Computed values

Q: What does r2SCAN+D3(BJ) give for C4H4I2ZnN2 in Imma (at 1.5 GPa)?
A: The hole mass (harmonic mean over directions) is 0.580 m_e.

Q: What does mBJ give for HfScNO2 in I212121, #24?
A: The hole mass (harmonic mean over directions) is 1.091 m_e.

Q: What does vdW-DF2 give for CdI2-type silicon disulfide in P-3m1, #164 (under +4.5% shear between [0001] and [11-20]) (remark: doubtful)?
A: The hole mass (harmonic mean over directions) is 1.124 m_e.

Task: estimate the PBEsol result for CoKO2 in P63/mmc, #194.
Answer: hole mass (harmonic mean over directions) 4.977 m_e, shear modulus (Hill average) 84.07 GPa, Young's modulus (Hill average) 211.2 GPa, elastic constant C11 287.1 GPa and elastic constant C12 94.10 GPa

Task: estimate the PBEsol result for ZrLi2Rb2Se4 in C222, #21.
Answer: hole mass (harmonic mean over directions) 0.908 m_e, shear modulus (Hill average) 9.71 GPa, Young's modulus (Hill average) 24.46 GPa, Poisson's ratio (Hill average) 0.259 and longitudinal speed of sound in a polycrystal 2.823 km/s

Task: estimate the PBEsol result for SnSc2CdO6 in R3, #146.
Answer: hole mass (harmonic mean over directions) 1.593 m_e, shear modulus (Hill average) 63.35 GPa, Young's modulus (Hill average) 168.7 GPa, elastic constant C11 278.4 GPa and elastic constant C12 149.9 GPa

Task: estimate the r²SCAN result for AlScCdS2Te2 in C2, #5.
Answer: hole mass (harmonic mean over directions) 0.807 m_e

Q: What does r²SCAN give for silver cyanide in P6mm, #183?
A: The hole mass (harmonic mean over directions) is 1.410 m_e.